Simulation summary

formula; space group; case; theory; remark; γ_surf [J/m²]; experiment
monoclinic SrBrF5; P21/m, No. 11; (111)-oriented surface; DFT (r2SCAN); -; 0.19; -
cubic Pt3Ga7; Im-3m, No. 229; (321)-oriented surface; DFT (r2SCAN); -; 1.13; -
cubic LiSr6Mg23; Fm-3m, No. 225; (211)-oriented surface; DFT (r2SCAN); -; 0.69; -
orthorhombic La2MgO4; Cmce, No. 64; (010)-oriented surface; DFT (r2SCAN); -; 1.12; -
half-Heusler ScNiBi; -; (100)-oriented surface, treated as non-magnetic; DFT (r2SCAN); may be polar; 1.40; -
HoScMg; Pnma; (210) surface; DFT-PBEsol; -; 1.10; -
TiNb2; P21/m; (310) surface; r2SCAN+rVV10; -; 2.37; -
hexagonal WC; P-6m2, No. 187; (30-31)-oriented surface; DFT-PBEsol; -; 4.12; WC (P-6m2): mean surface energy = 2.8 J/m²
Ca7LaPt2; C2/m; (11-1) surface; DFT (r2SCAN); -; 0.47; -
tetragonal CuZn2GaSe4; I-4, No. 82; (110)-oriented surface; DFT (r2SCAN); -; 0.54; -
trigonal As5Te4; P-3m1, No. 164; (0001)-oriented surface; r2SCAN+rVV10; -; 0.34; -
tetragonal Ba2CaMg2As2F4; I4/mmm, No. 139; (103)-oriented surface; DFT (r2SCAN); -; 0.59; -
hexagonal Ba3MgTe2S3; P63/mcm, No. 193; (21-30)-oriented surface; r2SCAN+rVV10; -; 0.46; -
tetragonal Sr2AgCd2V3O12; I41/acd, No. 142; (001)-oriented surface; DFT (r2SCAN); perhaps lowered by a distortion; 0.83; -
hexagonal WMoSe2S2; P-6m2, No. 187; (11-28)-oriented surface; r2SCAN+rVV10; -; 1.47; -
Tl2Si2O5; Fm-3; (100) surface; DFT (r2SCAN); -; 0.24; -
triclinic Cs3Fe2AuAl2H12; P-1, No. 2; (1-30)-oriented surface, treated as non-magnetic; r2SCAN+rVV10; -; 0.25; -
orthorhombic FeCo2Ni3Pt3; Imm2, No. 44; (013)-oriented surface; DFT (r2SCAN); -; 1.95; -
MgZnSb4; P21/c; (210) surface; r2SCAN+rVV10; -; 0.48; -
nitratine (NaNO3); R-3c; (01-12) surface; DFT (r2SCAN); -; 0.30; -
tetragonal Ga2SnBi2; I4/mmm, No. 139; (103)-oriented surface; r2SCAN+rVV10; perhaps lowered by a distortion; 0.45; -
rhombohedral TlRhSe2; R-3m, No. 166; (0001)-oriented surface; DFT (r2SCAN); -; 0.23; -
Hf3TaNi2; Fd-3m; (110) surface, no spin; DFT (r2SCAN); -; 2.28; -
tetragonal Ag2ZnIn7; I4/mmm, No. 139; (111)-oriented surface; DFT (r2SCAN); perhaps lowered by a distortion; 0.48; -
tetragonal Cu2InBSe4; I-4, No. 82; (101)-oriented surface; DFT (r2SCAN); -; 0.31; -
tetragonal La4ThPo5; I4/m, No. 87; (130)-oriented surface; DFT (r2SCAN); -; 0.44; -
Ta2W3Si10; C2/m; (40-3) surface; DFT (r2SCAN); -; 2.38; -
hexagonal ordered W0.875Mo0.125Se2; P-6m2, No. 187; (11-24)-oriented surface; r2SCAN+rVV10; -; 1.09; -
PtZn4; Cm; (021) surface; DFT (r2SCAN); -; 1.11; -
tetragonal ThZr5Ge2O16; P-42m, No. 111; (112)-oriented surface; DFT (r2SCAN); -; 1.41; -
hexagonal AlTaN2; P63/mmc, No. 194; (10-10)-oriented surface; DFT (r2SCAN); -; 2.54; -
orthorhombic Hf2TaPt6; Cmcm, No. 63; (100)-oriented surface; DFT (r2SCAN); -; 1.85; -